Simulation summary

Q: What does DFT-r2SCAN give for CdAl4As4S (R3m)?
A: The bulk modulus K is 73 GPa.